ωB97M-V/SMD//B3LYP-D4 with no outer waters predicts that the aqueous species SnF2(OH)⁻ (trig. pyramidal, 2S + 1 = 1) has a Sn partial atomic charge (IAO) of 1.12 e, a mean IAO partial charge on the F ligands of -0.73 e, an IAO partial charge of the OH ligand of -0.65 e and an IAO charge on the most positive H of 0.373 e.

r2SCAN ΔSCF predicts that a Ga atom (neighbours O at 1.83, 1.84, 1.85 and 1.88 Å; nearest metal Ga at 3.06 Å; 2.33 Å from the defect) at interstitial H (charge +1; as a hydroxyl; nearest metals Ga at 2.3 Å, In at 2.8 Å, In at 2.9 Å, In at 3.2 Å and In at 3.3 Å) in low-density amorphous structure of InGaZnO4 at 5.53 grams per cubic centimetre (remark: not checked against measurements; a learned potential made the glass; without the cell's charged background, about 0.2 eV higher per unit of positive charge) has a ΔEB(Ga 2p) with respect to the pristine-film Ga average of 0.24 eV.

transition-state theory on r2SCAN+rVV10 (no better than guessing on published processes) predicts that the initial uptake of diethylzinc with no inhibitor on bare Mo(110) surface relative to amorphous Al2O3 with 7.2 OH nm⁻² (precursor partial pressure 10 Pa) (remark: this method missed its lab check on sticking probabilities; first steps on ideal surfaces, not a film's selectivity; one patch of a glass that a learned potential made; the slab has a lower form; this approach missed its lab check on selectivity; uptake on Mo(110) may be too high) has a log10 of the ratio of the uptake rate on Mo(110) to that on Al2O3 at 150 °C of 0.0, a log10 of the ratio of the uptake rate on Mo(110) to that on Al2O3 at 250 °C of 0.0 and a log10 of the ratio of the uptake rate on Mo(110) to that on Al2O3 at 350 °C of 0.1.

HSE06 ΔSCF on r2SCAN geometries predicts that Si on N's site next to interstitial H in β-Si3N4 in P63/m (charge 0, on the N site with 3 Si at 1.73 to 1.74 Å, atom: N with 3 Si at 1.76 Å, 4.7 Å from the defect) (remark: such values missed their lab check) has a N 1s XPS chemical shift vs. the equivalent site in the defect-free crystal of 0.35 eV and a N 1s core-level binding energy shift relative to the average over N sites in the perfect crystal of 0.45 eV.